Task: estimate the PBE+U result for the Gd-Fe-Tl compound GdFe6Tl6 (space group Immm, #71).
Answer: energy of formation 0.28 eV/atom

Task: estimate the DFT (PBEsol) result for Zn3AlPAs2 (space group P-6m2).
Answer: energy of formation -0.02 eV/atom

Task: estimate the DFT (PBEsol) result for Bi2Cl2OTe (space group P-4m2, #115).
Answer: energy of formation -0.43 eV/atom

Task: estimate the DFT-LDA result for the barium zirconium cobalt oxide Ba2Zr2Co3O8 (space group I4/mmm, #139) (remark: doubtful: it includes the strain energy of another functional's geometry).
Answer: energy of formation -2.27 eV/atom